Simulation summary

Compound, Symmetry, Case, Functional, Remark, ¹⁷O hyperfine coupling (Axx + Ayy + Azz)/3 [MHz], Electron–nuclear dipolar coupling constant T for ¹⁷O (A∥ = A_iso + 2T) [MHz]
HfO₂, "Pca2₁, #29", "(Sr_Hf + Ta_Hf) complex, charge -2, spin 1/2, about C1 symmetry, nucleus: O with 1 Ta at 2.05 Å and 2 Hf at 2.12 to 2.16 Å, 2.05 Å from the atom with the most spin", r2SCAN on HSE06 geometries, the electron may be partly the host's own; in a test radical the isotropic part was over 25% off the all-electron value, -1.02, -3.81